Computed values

| Compound | Symmetry | Theory | Remark | Formation energy from the elements [eV atom⁻¹] |
|---|---|---|---|---|
| Hf2ZrMoO8 | P2 | PBE | - | -3.0 |
| MgAl<sub>2</sub>SnO<sub>6</sub> (magnesium aluminum tin oxide) | R32, No. 155 | LDA | - | -2.8 |
| AuCuSn2 | P-3m1 | revPBE+D3(BJ) | - | -0.1 |
| Cu<sub>2</sub>InAlO<sub>4</sub> (copper indium aluminum oxide) | P-31m, No. 162 | r2SCAN | doubtful: it includes the strain energy of another functional's geometry | -1.8 |